PBE0-D3(BJ) gives the gas-phase reaction Hf(NMe2)4(PMe3) → Hf(NMe2)4 + PMe3 a d_reactant(Hf-P), leaving ligand of 2.914 Å, a Σ(Wiberg-Mayer bond orders) to the leaving ligand of 0.29, a relaxed bond force constant k_relaxed for the bond that dissociates of 44 N/m, a Bader charge of the leaving ligand in the reactant of 0.06 e and an electronic bond dissociation energy without fragment relaxation of 91 kJ mol⁻¹.